When Ru self-diffusion along the Σ13 (31-40)[0001] symmetric tilt grain boundary in hcp Ru is calculated with GGA-PBEsol (remark: the same calculation in r2SCAN missed its lab check; may depend on the cell's width), the migration barrier of the Ru self-interstitial (along [5-720]) is 0.93 eV.